* FeCo4AgGa2 (space group P4/mmm): DFT-r2SCAN D(E) averaged from about 0.2 eV below to about 0.2 eV above EF 0.552 states/eV per atom, spin polarization near the Fermi level -39.76 %, largest on-site spin moment 2.893 Bohr magnetons
* Hf5AlRh4 (space group P4/mmm): BEEF-vdW D(E) averaged from about 0.2 eV below to about 0.2 eV above EF 0.812 states/eV per atom
* Y4Rh3Pt (space group P4/mmm): rMS-RPBEl D(E) averaged from about 0.2 eV below to about 0.2 eV above EF 0.514 states/eV per atom
* AgCO3 (space group R-3c), +3% biaxial strain in the (0001) plane, other dimensions held: DFT-r2SCAN D(E) averaged from about 0.2 eV below to about 0.2 eV above EF 0.496 states/eV per atom, ΔE vs. the undeformed cell 11.98 meV atom⁻¹, half-trace of the in-plane stress tensor (compression negative) 5.669 GPa